Calculated properties

C5 Ge1 Si4 (#156); PBEsol; density: 3.820 g/cm³; mean distance to the nearest neighbour: 1.894 Å; lattice constant a: 3.109 Å; lattice constant c: 12.72 Å; mean distance from the Ge site to its 4 nearest neighbours: 1.943 Å
TaCrN2 (P-6); PBEsol; density: 10.85 g/cm³; mean distance to the nearest neighbour: 2.026 Å; lattice constant a: 5.015 Å; lattice constant c: 5.502 Å; mean distance from the Cr site to its 6 nearest neighbours: 2.043 Å